{"compound": "Sn(SO3)2", "space_group": "P21/c", "method": "r²SCAN", "DOS effective mass m_d* of the conduction band [m0]": 1.4, "CB effective density of states at 300 K [per cm³]": 4.3e+19, "gap to the next-higher conduction band [eV]": 1.30, "effective mass of a hole (m*_h) [m0]": 2.6, "m*_DOS,h [m0]": 2.6, "hole effective density of states (Nv) at 300 K [per cm³]": 1.1e+20}
{"compound": "Fr4VS4", "space_group": "P42/nmc", "method": "r2SCAN+rVV10", "V–S nearest-neighbor distance [Å]": 2.23, "Fr–S nearest-neighbor distance [Å]": 3.57}
{"compound": "Sr3Cu2Au4", "space_group": "C2/m", "method": "r²SCAN", "width of the hyperbolic region [eV]": 0.00, "interband ε_2 averaged over 800–2500 nm": 14}
{"compound": "ordered La2ZnGa0.5Al0.5", "space_group": "R-3m", "method": "r²SCAN", "heat of formation [eV atom⁻¹]": -0.4}
{"compound": "LaBi2RuO8", "space_group": "Cmmm", "method": "r²SCAN", "mass density [g/cm³]": 7.09}
{"compound": "Na2AgCuBr6", "space_group": "P1", "method": "r2SCAN+rVV10", "cell volume per atom [Å3/atom]": 26}
{"compound": "FrMnFeF6", "space_group": "Imma", "method": "HSE", "size of the largest magnetic moment inside any manganese atomic sphere [Bohr magnetons]": 4.20, "size of the largest magnetic moment inside any iron atomic sphere [Bohr magnetons]": 4.10, "size of the largest magnetic moment inside any fluorine atomic sphere [Bohr magnetons]": 0.13}
{"compound": "BaPt2Ga", "space_group": "Pmmn", "method": "r²SCAN", "N(E_F) with SOC [per eV per atom]": 0.33}
{"compound": "Sr2Cu5F14", "space_group": "C2/c", "method": "r²SCAN", "stiffness matrix element C11 [GPa]": 102, "stiffness matrix element C12 [GPa]": 64.1, "stiffness matrix element C13 [GPa]": 35.1, "stiffness matrix element C22 [GPa]": 129, "stiffness matrix element C23 [GPa]": 54.2, "stiffness matrix element C33 [GPa]": 93.6}
{"compound": "SrPdAuIn2", "space_group": "P4/nmm", "method": "r²SCAN", "free-carrier plasma energy without interband screening [eV]": 4.89, "minimum principal-axis bare plasma energy ħω_p,min [eV]": 3.65, "energy of the lowest-lying plasmon [eV]": 10.77, "plasmonic figure of merit −ε′/ε″ at 633 nm": 0.97, "absorptance averaged over the solar spectrum in the opaque limit [%]": 30, "VLT (10 nm film) [%]": 36}
{"compound": "Ca2Ni2Si", "space_group": "Immm", "method": "r²SCAN", "Drude plasma frequency [eV]": 4.68, "square root of the mean-square Fermi velocity [×10⁵ m/s]": 5.49, "ρ_0λ product [×10⁻¹⁶ Ω m²]": 13.8, "minimum unscreened plasma frequency [eV]": 1.49, "max. plasma freq. [eV]": 7.68, "best-axis ρλ [×10⁻¹⁶ Ω m²]": 5.45}
{"compound": "PtCuZn6", "space_group": "R-3m", "method": "r²SCAN", "Pt 5d electron count per atom (filled states)": 9.4, "Pt 5d-band center vs. E_F (occupied states) [eV]": -3.78, "Cu 3d electron count per atom (filled states)": 9.8, "Cu 3d-band center vs. E_F (occupied states) [eV]": -3.58, "Zn 3d electron count per atom (filled states)": 10, "Zn 3d-band center vs. E_F (occupied states) [eV]": -8.05}